Simulation summary

Calculations on Ca4SbCl5 (space group Immm) with PET-OMat-S (machine-learned potential) yield an atomic volume of 28.8 Å³ per atom. Calculations on luzonite (Cu3AsS4) (+3% strain along [100], no Poisson relaxation) with MACE-MPA-0 (machine-learned potential) yield a frequency of the lowest Γ-point optical mode (negative values denote imaginary frequencies) of 78.18 1/cm. With MACE-MPA-0 (machine-learned potential), we obtain for Al3CuZn2 (space group P-3m1) a ΔHf of 0.08 eV per atom. With r²SCAN, we obtain for Sn3C3Pb2 (space group R3m) an atomic volume of 22.0 Å³ per atom. Calculations on WNb3Ta2C4 (space group Pm) with PBEsol yield a DOS near EF (about ±0.4 eV) of 0.447 states/eV per atom, a VRH shear modulus G of 143.4 GPa, an E_Hill of 368.1 GPa, a highest Gamma-point phonon wavenumber of the calculated cell of 665.5 1/cm, an E_mix (ref. TaNb2C2 and TaW2C2, both R-3m) of -1.785 meV per atom and a νH of 0.284. Calculations on Ba6Te2S3Se (space group C2) with PET-OMat-S (machine-learned potential) yield a B0 of 34 GPa. Calculations on L12 CoNi3 ((001) plane strained biaxially by +2.4%, remaining dimensions unchanged) with SOGGA (remark: without LO-TO splitting) yield a maximum zone-center phonon frequency (no LO-TO splitting) of 270 1/cm. Calculations on TaTlBa2O6 (space group Fm-3m) with SevenNet-l3i5 (machine-learned potential) (remark: without LO-TO splitting) yield a maximum zone-center phonon frequency (no LO-TO splitting) of 756 1/cm.